DFT results

Crystal; Symmetry; System; Method; Remark; Substitution energy E_sub [eV]
Cu2Al3; No. 164; copper-site zinc, site fraction 1/12; DFT-LDA; doubtful: it includes the strain energy of another functional's geometry; 1.1
monoclinic InVO4; No. 12; vanadium-site tantalum (site 1 of 2), site fraction 1/4; MS1; doubtful: it includes the strain energy of another functional's geometry; -1.3
Hf3Ir2Au3; No. 189; gold-site lithium, site fraction 1/9; r2SCAN meta-GGA; -; 0.4
Ti2NbSn; No. 131; niobium-site hafnium, site fraction 1/8; r2SCAN meta-GGA; -; 0.0
post-perovskite MgGeO3; -; oxygen-site carbon (4-fold site), site fraction 1/30; DFT-LDA; doubtful: it includes the strain energy of another functional's geometry; 9.3
Ga4NPAs2; No. 38; arsenic-site tellurium, site fraction 1/8; DFT (PBEsol); -; 0.2
hexagonal VB2; -; boron-site bromine, site fraction 1/16; SCAN; doubtful: it includes the strain energy of another functional's geometry; 10.0
Fe4AlSi3; No. 123; aluminum-site tin, site fraction 1/4; MS-B86bl; doubtful: it includes the strain energy of another functional's geometry; 2.7
Ru3Sn7; No. 229; tin-site silver (7-fold site), site fraction 1/28; r²SCAN+D3(BJ)-ATM; doubtful; 1.8
SbS2; -; sulfur-site selenium (next to 1 Sb) in a sheet, site fraction 1/20; HSE06 hybrid DFT; doubtful: the cells may differ in a second way, such as a distortion that only some of them made, so their differences needn't come from the stated change; 0.0
monoclinic Y2O3; No. 12; oxygen-site selenium (site 5 of 5), site fraction 1/18; r²SCAN+D3(BJ); doubtful: it includes the strain energy of another functional's geometry; 4.6
4H-SnS2; No. 186; tin-site silver, site fraction 1/8; r2SCAN meta-GGA; doubtful: it includes the strain energy of another functional's geometry; 2.9